Calculated properties

Calculations on an As vacancy near the interface of HfO2 on GaAs(110) (7.1 Å into the GaAs from interface 1, the upper (110) face of GaAs against HfO2, at a site bonded to 4 Ga) with HSE06 (remark: one site in one model; this method missed its lab check) yield a Fermi contact coupling of 69Ga at the atom carrying the most spin, charge state 0 of 1910.6 MHz. With HSE06, we obtain for an O vacancy decorated with 2 H atoms in the interfacial region of Al<sub>2</sub>O<sub>3</sub> on Al<sub>0.25</sub>Ga<sub>0.75</sub>N(0001) (0.8 Å from the Ga-face Al<sub>0.25</sub>Ga<sub>0.75</sub>N (0001) interface (interface 1) into the amorphous Al<sub>2</sub>O<sub>3</sub>) (remark: one site in one model; the passivant doesn't stay bonded at the defect; this method missed its lab check) a Fermi contact coupling of 69Ga at the atom carrying the most spin, charge state +1 of 1526.6 MHz.